- initially bare TiN(100), after adsorbing 2.8 S per nm², removal of one surface atom as TiS(g), 0.71 nm² cell: r²SCAN+rVV10 (remark: not checked against measurements; a rebuilt layer, which a real surface needn't reach; an upper bound) lowest removal energy found among the sites, with any ligands supplied by the surface 7.20 eV
- C [Fd-3m], Cr on C's site, charge +1, 1 unpaired electron, no free-carrier scattering, 1e20 defects/cm³, 300 K, relaxation-time approximation: r²SCAN + T-matrix and Boltzmann transport (remark: this method missed its lab check on dopants that give free carriers; leaves out scattering by the defect's spin or reorientation; rough, as its electronic state depends on the k-points; sensitive to a small gap between the defect's levels) phonon frequency at 50% thermal conductivity accumulation 9.2 THz, Λph at 50% cumulative κph 170 nm
- fluorinated bixbyite-type In2O3(111) with a bridging F density of 3.4 nm⁻², recoil ejection of F from the surface, kick along the outward normal to the F atom, which has 3 F-In bonds to the surface and lies 0.32 Å below the highest atom, 1.78 nm² cell at 0 K, one trajectory after a recoil of 6.236 eV: r²SCAN molecular dynamics F height change z(6.89 fs) − z(0) 0.54 Å, F height change z(14.51 fs) − z(0) 1.07 Å, F height change z(21.87 fs) − z(0) 1.51 Å, F height change z(32.48 fs) − z(0) 2.04 Å, F height change z(45.39 fs) − z(0) 2.57 Å, F height change z(57.8 fs) − z(0) 3.01 Å
- Si on C's site near the interface of Al2O3 on 4H-SiC(0001), 0.5 Å into the 4H-SiC from interface 2, the C face, (000-1), of 4H-SiC against Al2O3, at a site bonded to 1 O + 3 Si: HSE06 (remark: one site in one model) M_tot (spin) for charge state +1 1 μ_B, shortest interatomic distance from the Si atom to a bonded neighbour, O, charge state +1 1.622 Å, IAO charge on the silicon atom (q = +1) 0.52 e, Hirshfeld spin moment of the Si atom carrying the most spin, charge state +1 0.21 μ_B
- magnesia, substitutional copper on the magnesium site (Cu_Mg), charge -1, atom: Mg with 6 O at 2.00 to 2.11 Å, 4.2 Å from the defect: r²SCAN QTAIM atomic charge of Mg in the ground state 1.67 e, Mg Bader charge variation ΔQ with respect to the perfect lattice 0.00 e
- single Co adatom at a type-A step edge (square microfacet) of Ag(111): transition-state theory on r²SCAN+rVV10 (remark: this method missed its lab check on barriers; the prefactor is assumed, and may be tenfold off) step-down rate per path via exchange with a step-edge atom at 25 °C 3.6e+08 s⁻¹, step-down rate per path via exchange with a step-edge atom at 100 °C 2e+09 s⁻¹, step-down rate per path via exchange with a step-edge atom at 250 °C 1.5e+10 s⁻¹, step-down rate per path via exchange with a step-edge atom at 400 °C 4.5e+10 s⁻¹
- bare α-quartz SiO2(0001), closed by siloxane bridges, Cl atom (bonded to Al; one of 3 alike) of intact adsorbed AlCl3, coverage 0.70 per nm²: r²SCAN on r²SCAN+rVV10 geometries atoms-in-molecules (AIM) charge on Cl in the ground state -0.79 e, Bader charge on Cl in the core-hole state, including the charge of the hole 0.04 e, Bader electron gain ΔN of the adsorbate in response to core ionization (overestimates the transferred charge) 0.07, initial-state Cl 2p3/2 CLS range over like atoms (max − min) 0.10 eV
- reaction Ir(MeCp)(chd)* → Ir(cyclo[C(CH2)CHCHCHCH])(chd)* + H* on Ir(211) precovered with 5.5 H per nm², 1.82 nm² cell, chd: 1,3-cyclohexadiene: r²SCAN+rVV10//rev-vdW-DF2 (remark: the same calculation in rev-vdW-DF2 missed its lab check on clean surfaces' barriers; an adsorbate's ring lies on the surface, and has nearly left its metal) activation barrier relative to the adsorbed reactant 0.47 eV